* gas-phase reaction BH → B + H: r2SCAN-D4//PBE0-D3(BJ) (remark: not checked against measurements; the program warned about an electronic state) bond dissociation enthalpy (BDE) at 298 K 332.6 kJ/mol
* gas-phase reaction CrBr → Cr + Br: PBE0-D3(BJ) bond dissociation enthalpy (BDE) at 298 K 312.5 kJ/mol, reaction entropy change at 298 K, 1 bar 87 J/(mol K)
* gas-phase reaction InMe2(dmp) → InMe(dmp) + Me, dmp: 3-dimethylaminopropyl: PBE0-D3(BJ) (remark: not checked against measurements) bond dissociation enthalpy (BDE) at 298 K 266.3 kJ/mol, reaction entropy change at 298 K, 1 bar 155 J/(mol K)
* gas-phase reaction CH2F2 → CH2F + F: r2SCAN-D4//PBE0-D3(BJ) bond dissociation enthalpy (BDE) at 298 K 481.0 kJ/mol
* gas-phase reaction CdI → Cd + I: PBE0-D3(BJ) bond dissociation enthalpy (BDE) at 298 K 109.6 kJ/mol, reaction entropy change at 298 K, 1 bar 76 J/(mol K)
* gas-phase reaction GeH2 → GeH + H: ωB97M(2)//PBE0-D3(BJ) bond dissociation enthalpy (BDE) at 298 K 288.3 kJ/mol
* the gas-phase reaction Ru(allyl)2(CO)2 → Ru(allyl)2(CO) + CO: r2SCAN-D4//PBE0-D3(BJ) (remark: this method missed its lab check) bond dissociation enthalpy (BDE) at 298 K 169.1 kJ/mol
* gas-phase reaction PCl2(OH) → PCl2 + OH: ωB97M-V//PBE0-D3(BJ) (remark: not checked against measurements) bond dissociation enthalpy (BDE) at 298 K 410.4 kJ/mol, ΔG (298 K, 1 bar) 364 kJ/mol, ΔG (500 K, 1 bar) 332 kJ/mol, ΔG (700 K, 1 bar) 301 kJ/mol
* gas-phase reaction BiH2(SiH3) → BiH2 + SiH3: ωB97M(2)//PBE0-D3(BJ) (remark: not checked against measurements) bond dissociation enthalpy (BDE) at 298 K 220.7 kJ/mol
* gas-phase reaction RuCp(SiH3)(CO)2 → Ru(SiH3)(CO)2 + Cp: ωB97M(2)//PBE0-D3(BJ) (remark: not checked against measurements; far from the other functionals) bond dissociation enthalpy (BDE) at 298 K 507.7 kJ/mol
* gas-phase reaction TeH(tBu) → TeH + tBu: r2SCAN-D4//PBE0-D3(BJ) (remark: spin-orbit coupling is treated only roughly) bond dissociation enthalpy (BDE) at 298 K 172.6 kJ/mol
* the gas-phase reaction GaH2(NCO) → GaH2 + NCO: ωB97M(2)//PBE0-D3(BJ) (remark: not checked against measurements) bond dissociation enthalpy (BDE) at 298 K 450.1 kJ/mol